monoclinic TiZrHf$_{2}$S$_{4}$Se$_{4}$ (No. 12) by r²SCAN+D3(BJ) => volume 23.1 Å³/atom
Br4 In1 K1 Rb2 (P2/m, no. 10) by r2SCAN meta-GGA => calculated band gap 3.43 eV
tetragonal ZnRhMg (No. 107) by rSCAN => density of states within about 0.2 eV of the Fermi level 0.252 states/eV per atom, mean Fermi velocity 7.803 10⁵ m/s
orthorhombic Al$_{5}$Ir (No. 47) by HSE06 hybrid DFT => energy of formation -0.37 eV/atom
monoclinic Zn$_{2}$BeHgS$_{2}$Se$_{2}$ (No. 3) by DFT (PBEsol) (remark: doubtful) => static permittivity 11.6
orthorhombic Ga$_{2}$Al$_{3}$As$_{5}$ (No. 44) by HISS => volume 22.6 Å³/atom
monoclinic As2Se3 (P21/c), -2% uniaxial strain along [001] by DSH => calculated smallest direct gap 2.449 eV; vs experiment: unstrained As2Se3 (phase not stated): smallest direct gap 2.0 eV (single crystal, 300 K, optical absorption)
trigonal PbSrLi$_{2}$Sb$_{2}$ (No. 164) by DFT (PBEsol) => bulk modulus 38 GPa
hexagonal close-packed Ru, under uniaxial strain of +3% in the [11-20] direction by rev-vdW-DF2 (remark: without LO-TO splitting) => top optical phonon 259 cm-1
orthorhombic TaCa$_{2}$KO$_{5}$ (No. 71) by CAM-B3LYP => elastic Debye temperature 490.3 K
In2Al4Sb3As3 (P3m1) by MACE-MPA-0 (machine-learned potential) => bulk modulus 50 GPa
rhombohedral NiYSi$_{2}$ (No. 166) by HSE12 => volume 16.3 Å³/atom
orthorhombic AgCo$_{3}$La$_{2}$Si$_{4}$ (No. 21) by SevenNet-0 (machine-learned potential) => bulk modulus 113 GPa
orthorhombic GaIn$_{4}$Sb$_{5}$ (No. 44), under biaxial strain of -1.2% in the (001) plane by DFT (PBEsol) => energy relative to the unstrained cell 1.881 meV/atom, mean in-plane stress, positive in tension -0.771 GPa
hexagonal CrSi$_{2}$, under uniaxial strain of +4.5% in the [11-20] direction by MVS => calculated smallest direct gap 0.419 eV; vs experiment: unstrained CrSi2 (P6222): smallest direct gap 0.67 eV (optical absorption)
orthorhombic PtGe$_{2}$ (No. 58), lattice parameters set to PtSi$_{2}$ values by DFT (PBEsol) => phonon-limited resistivity at 300 K 23.3 μΩ cm; vs experiment: unstrained PtGe2 (Pnnm): resistivity 28.2 μΩ cm
trigonal AlGaInP$_{3}$ (No. 156), under biaxial strain of +1.5% in the (0001) plane by DD-RSH-CAM => calculated smallest direct gap 1.831 eV
ScNbIn (I4mm) by r²SCAN+SOC => energy of formation -0.10 eV/atom
PbZnSnS3 (P3m1) by DFT (PBEsol) => density 6.202 g/cm³, mean distance to the nearest neighbour 2.679 Å, lattice constant a 3.904 Å, lattice constant c 9.887 Å, mean distance from the Zn site to its 6 nearest neighbours 2.623 Å
hexagonal SnNi$_{3}$, uniaxially strained by +2.4% along [1-100], zero transverse strain by HSE06 hybrid DFT => density of states within about 0.2 eV of the Fermi level 0.334 states/eV per atom, energy relative to the unstrained cell 6.307 meV/atom, uniaxial stress, positive in tension 6.503 GPa
trigonal Bi$_{4}$As$_{2}$S$_{3}$ (No. 164) by rVV10 => mean electron mass 0.09 m_e
CaB2SiO6 (R-3) by DD-PBE0 => calculated band gap 9.64 eV
monoclinic Tl$_{3}$La$_{3}$S$_{3}$TeSe$_{2}$ (No. 8), [100]–[010] shear strain: +1.8% by DFT (PBEsol) (remark: without LO-TO splitting) => top optical phonon 224 cm-1
tetragonal CuNa$_{2}$CsO$_{2}$ (No. 139) by GAM => lowest optical phonon at the zone centre (negative if imaginary) 71.48 cm⁻¹